Compound	Space group	System	Theory	Result	experimental value
AlGeLi<sub>3</sub>O<sub>5</sub>	Pna2<sub>1</sub>	-	r²SCAN	magnetic moment 0.00 μB/atom	-
antiperovskite NNi<sub>3</sub>Zn	-	-	r²SCAN	magnetic moment 0.00 μB/atom	-
Ge<sub>4</sub>O<sub>9</sub>Sr	P321	-	HSE06 with spin-orbit coupling where it matters, over all directions	electron effective mass 0.39 m_e	-
Sr7HgO8	Fm-3m	-	r²SCAN	bulk modulus 95 GPa	-
Al<sub>3</sub>W	C2	spin polarisation off	r²SCAN	density 7.23 g/cm³; cohesive energy 4.76 eV/atom; states at Fermi level 0.348 per eV per atom	-
Al<sub>8</sub>O<sub>48</sub>OsW<sub>11</sub>	P2	-	r²SCAN	volume 15.3 Å³/atom	-
N<sub>2</sub>SrZr	R-3m	-	HSE	theoretical band gap 1.16 eV	-
ZrTa2B4Bi2	Immm	-	r²SCAN	density 10.76 g/cm³; energy above competing phases 263 meV/atom; cohesive energy 6.14 eV/atom; states at Fermi level 0.33 per eV per atom	-
N<sub>4</sub>ScTi<sub>5</sub>(22-1) surface	P-1	-	GGA-PBEsol	surface energy 1.80 J/m2	-
CaMg<sub>2</sub>N<sub>2</sub>(01-11) surface	P-3m1	-	r2SCAN+rVV10	surface energy 1.18 J/m2	-
ZnPSe2S	C2/m	element: Zn	HSE	mean binding energy of Zn in the voids 0.93 eV; mean voltage on filling with Zn 0.46 V; swelling on filling with Zn 21.2 %; energy above rivals once filled with Zn 140 meV per atom; theoretical band gap once filled with Zn 2.59 eV	-
CdS<sub>8</sub>Sn<sub>4</sub>	F-43m	-	r2SCAN+U	density 4.44 g/cm³; energy above competing phases 90 meV/atom; states at Fermi level 0.46 per eV per atom	-
Ta<sub>3</sub>Te<sub>6</sub>Zn	P6<sub>3</sub>22	-	r²SCAN	density 8.87 g/cm³; energy above competing phases 130 meV/atom; cohesive energy 4.22 eV/atom; states at Fermi level 0.36 per eV per atom	-
LaO<sub>9</sub>Sb<sub>3</sub>	P2<sub>1</sub>/m	-	r²SCAN	theoretical band gap 2.32 eV	-
Al<sub>2</sub>Ni<sub>8</sub>O<sub>11</sub>	P-3m1	-	r2SCAN+U	formation energy -1.70 eV/atom	-
Cr2Be3Si	P4332	-	r²SCAN	density 4.45 g/cm³; energy above competing phases 57 meV/atom; cohesive energy 4.06 eV/atom; states at Fermi level 0.25 per eV per atom	-
MgO<sub>3</sub>Zr	R3c	-	HSE	theoretical least direct gap 6.46 eV	-
Ge<sub>2</sub>O<sub>9</sub>Sr<sub>3</sub>Zr	P-3m1	-	HSE	theoretical least direct gap 4.61 eV; theoretical band gap with spin-orbit coupling 4.39 eV	-
BaBi<sub>4</sub>O<sub>18</sub>Rb<sub>6</sub>Zr<sub>4</sub>	P2/m	-	r²SCAN	density 5.73 g/cm³; energy above competing phases 43 meV/atom; cohesive energy 5.10 eV/atom	-
alpha-AgO<sub>4</sub>S	C2/c	-	r2SCAN+rVV10	density 4.48 g/cm³; energy above competing phases -20 meV/atom; cohesive energy 3.99 eV/atom	-
Re<sub>2</sub>Ta(112) surface	I4/mmm	-	r²SCAN	surface energy 3.28 J/m2	-
Be<sub>3</sub>Cd<sub>2</sub>SSe<sub>4</sub>	Cmc2<sub>1</sub>	-	HSE	theoretical band gap 3.27 eV	-
ordered Cd<sub>0.8</sub>Zn<sub>0.2</sub>S	R3m	-	HSE	theoretical least direct gap 2.20 eV; theoretical band gap with spin-orbit coupling 2.17 eV	-
Ni<sub>2</sub>O<sub>4</sub>Si	Pnma	-	r2SCAN+U+rVV10	formation energy -2.04 eV/atom	formation enthalpy -334.35 kcal/mol, or -2.0713 eV/atom (298 K)
Ba7BiCu4Ir4O24	P-4	-	r2SCAN+U	bulk modulus 113 GPa	-
SeZr<sub>2</sub>	P4/nmm	-	r²SCAN	energy above competing phases 72 meV/atom; states at Fermi level 0.53 per eV per atom	-
Cs<sub>2</sub>Li<sub>7</sub>Sb<sub>3</sub>	R3m	-	r2SCAN+rVV10	formation energy -0.66 eV/atom	-
ordered Mg<sub>0.25</sub>Cd<sub>0.25</sub>Zn<sub>0.5</sub>S	I-42m	-	r²SCAN	formation energy -1.09 eV/atom	-
BiRhSb	P2<sub>1</sub>/c	-	r2SCAN+rVV10	formation energy -0.38 eV/atom	-
CaSe	P6<sub>3</sub>/mmc	-	r²SCAN	volume 26.3 Å³/atom	-
monoclinic C<sub>5</sub>Nb<sub>6</sub>	C2/m	-	r²SCAN	magnetic moment 0.00 μB/atom	-
Ca<sub>4</sub>O<sub>9</sub>V<sub>2</sub>	P2<sub>1</sub>/m	-	r2SCAN+U	density 2.72 g/cm³; energy above competing phases 48 meV/atom	-